Computed values

## Sr2Rh3PtGe4 (strontium rhodium platinum germanide) (space group P-4m2)
r2SCAN results
reflectivity (450 nm): 42 %
reflectivity (550 nm): 48 %
reflectivity (633 nm): 60 %
reflectivity (650 nm): 63 %